Task: estimate the DD-PBE0 on HSE06 geometries result for the (Zn_Ga–Zr_Ga) defect complex in monoclinic Ga2O3 (charge +1, spin 1/2, on the Ga site with 4 O at a mean 1.84 Å and the Ga site with 6 O at a mean 2.00 Å, about C1 symmetry, nucleus: Ga with 6 O at 1.92 to 2.06 Å, 2.02 Å from the atom with the most spin) (remark: the isotropic part lacks core polarization).
Answer: gallium-69 contact hyperfine constant -48.1 MHz and axial hyperfine coupling constant b of ⁶⁹Ga (with A∥ = a + 2b) -0.14 MHz

Q: What does r2SCAN ΔSCF on r2SCAN+rVV10 geometries give for a B atom (bonded to 4 H and B; 1.8 Å above the adsorbate-free surface's top heavy atom) of intact adsorbed B2H6 on clean m-HfO2(001) (adsorbate coverage of 0.95 per nm²) (remark: not checked against measurements; the surface is metastable, as it has a lower form; at best metastable, as a reacted form is lower; a bond of the surface opens)?
A: The B 1s core-level shift (CLS) from the line of B with bonds to 4 H and to B in gas-phase B2H6 is -0.45 eV, the initial-state contribution to the B 1s core-level shift relative to B bonded to 4 H and B in gas-phase B2H6 is 1.30 eV and the B 1s BE shift due to final-state effects (ref. B bound to 4 H and B in B2H6 vapour) is -1.75 eV.

Q: What does transition-state theory on RPBE//r2SCAN+rVV10 give for the etch step (*O)3SiF + HCl(g) → (*O)2SiClF + *OH (HCl breaking the Si-O back bond; once the site has reacted with 1 HF) on adsorbate-free α-quartz SiO2(0001) terminated by siloxane bridges (simulation box with 1.44 nm² in-plane area) (remark: r2SCAN+rVV10 missed its lab check on barriers)?
A: The log base 10 of the number of barrier crossings per second per open site from the gas at 25 °C and 1 Torr is -23.3, the log base 10 of the number of barrier crossings per second per open site from the gas at 250 °C and 1 Torr is -12.4 and the log base 10 of the number of barrier crossings per second per open site from the gas at 600 °C and 1 Torr is -6.4.

Q: What does r2SCAN+rVV10 give for tetragonal (P42/nmc) Hf0.75Zr0.25O2 with Y on 12.5% of the cation sites and compensating vacancies on 3.12% of the O sites (stress-free, one quasi-random Hf21Zr7Y4O62 cell)?
A: The CN_eff(Y) is 7.7, the average length of bonds to Y is 2.320 angstrom, the CN_eff(Hf) is 6.7, the average length of bonds to Hf is 2.143 angstrom, the CN_eff(Zr) is 7.1 and the average length of bonds to Zr is 2.160 angstrom.

Q: What does B3LYP-D4/C-PCM give for the aqueous oxidation of the Si-P bond of SiH2(OH)-PH2 (a cluster model of phosphorus-doped silicon) by H2O2 with NH3 (3 extra waters included explicitly, relative to the preassociated etchant at 1 M, multistep oxidation path) (remark: this method missed its lab check)?
A: The free-energy increase ΔG at 25 °C between the two states identified by ωB97M-V as setting the barrier is 49.8 kJ mol⁻¹.

Q: What does ωB97X-D3(BJ) give for the gas-phase protolysis of Ir(cod)Cp by HCOOH to Ir(HCOO)(cod) + C5H6 (cod: 1,5-cyclooctadiene)?
A: The reaction entropy change ΔS at 298 K and a pressure of 1 bar is 4.1 J/(mol K) and the zero-point energy difference (products minus reactants) is -3.4 kJ mol⁻¹.

Q: What does PBEsol on r2SCAN geometries give for the Ti_Zr defect in ZrB2 (P6/mmm) (chemical-potential range limited by precipitation of the pure elements or by vacancies forming spontaneously, without other compounds as competing phases) (remark: not checked against measurements; may not be converged with the cell's size)?
A: The heat of solution of bulk titanium at the Zr-rich limit is 0.30 eV and the heat of solution of bulk titanium at the B-rich limit is -2.94 eV.

Task: estimate the r2SCAN-D4//ωB97X-D3(BJ) result for the gas-phase dissociative ionization e⁻ + SbMe2(OSiMe3) → SbMe(OSiMe3)⁺ + CH3 + 2 e⁻ (remark: not checked against measurements).
Answer: reaction threshold energy from thermochemistry at 0 K 9.39 eV

Task: estimate the r2SCAN result for an O atom (bonded to 1 Ga and 2 Zn; 3.01 Å from the defect) at an O vacancy with one H 4.1 Å away (charge -1; as H on metal; the missing O was bonded to 2 Ga and 1 Zn; the metals nearest to the vacant site are Zn at 1.3 Å, Ga at 1.4 Å, Ga at 2.5 Å, Ga at 3.3 Å and Ga at 3.7 Å) in amorphous Ga-Zn oxide (Ga:Zn = 2:1) (remark: not checked against measurements; a learned potential made the glass; metals trap two of the electrons; includes a lasting rearrangement of the glass; without the cell's charged background, about 0.2 eV higher per unit of positive charge; with the core hole its sign may differ).
Answer: initial-state chemical shift of the O 1s binding energy from its mean in the defect-free film -0.80 eV and ΔEB(O 1s, initial state) with respect to the same site in the defect-free cell 0.08 eV

Q: What does r2SCAN+rVV10 give for one CO2 molecule in amorphous GeS2 (at one cell's lowest site, centred 2.67 Å from the nearest atom of the undisturbed glass, closest contact O to Ge 2.52 Å, at rest) (remark: a learned potential made the glass)?
A: The 7th largest harmonic wavenumber of the guest species with the host immobilized is 100 cm⁻¹, the 8th largest harmonic wavenumber of the guest species with the host immobilized is 80 cm⁻¹ and the 9th largest harmonic wavenumber of the guest species with the host immobilized is 30 cm⁻¹.

Q: What does rev-vdW-DF2 give for SiF3 adsorbed on Si-terminated ZrSi2(021) (c < a < b)?
A: The net QTAIM charge on the adsorbate is -0.53 e, the ΔWF on adsorption, 0.92 nm² per adsorbate is 0.25 eV and the maximum harmonic vibrational wavenumber of the adsorbate is 908 cm⁻¹.

Task: estimate the r2SCAN+rVV10 result for barium-doped ZrO2, antipolar orthorhombic phase (Pbca), 6.25% of cation sites doped, 3.12% of oxygen sites vacant as compensation (0% biaxial strain relative to the polar phase's (111) plane, lowest-energy orientation for this phase, one Zr30Ba2O62 SQS cell) (remark: not checked against measurements).
Answer: computed energy gap (counting any defect levels) 4.21 eV

Q: What does optB88-vdW on rev-vdW-DF2 geometries give for an ordered monolayer of the carboxylic acid C5H10O2 (R-COOH → RCOO* + ½ H2, R = butyl) on (111) face of bare nickel (2-molecule cell, 5.5 molecules/nm²) (remark: not checked against measurements)?
A: The energy of reaction per attached molecule starting from the unfunctionalised substrate and the gas (negative if downhill) is -1.32 eV.

Task: estimate the r2SCAN result for brittle cleavage along a (111) sheet of Al solutes occupying Ir lattice sites in Ir (Fm-3m) (3.91 Al atoms/nm² (1 per 4 primitive surface cells), charge-neutral supercell, cleaved between atomic layers 2.22 Å apart, Al on the relaxed cleavage surface).
Answer: partial charge on aluminum from Bader analysis 1.98 e, shortest Al-Ir interatomic distance 2.72 angstrom and vertical position of Al with respect to the outermost host atom (positive outward) 0.11 angstrom

Task: estimate the r2SCAN result for Cr segregated at the Σ9 (221)[1-10] symmetric tilt grain boundary in bcc Mo (solute swapped for a Mo atom 0.8 Å from the plane of the boundary, one per 0.89 nm² of boundary area) (remark: this method missed its lab check).
Answer: dopant or impurity segregation energy, bulk Mo substitutional site as zero (negative if trapped) -0.33 eV

Task: estimate the CCSD(T)//ωB97X-D3(BJ) result for the gas-phase reaction Pt(CH3)Cl(CO)2 + HCl → PtCl2(CO)2 + CH4 (remark: the same calculation in ωB97M-V missed its lab check on activation energies; its basis overbinds saddles with such heavy atoms, so the barrier is probably too low).
Answer: activation enthalpy ΔH‡ at 298 K for the singlet pathway from isolated reactants 132.2 kJ mol⁻¹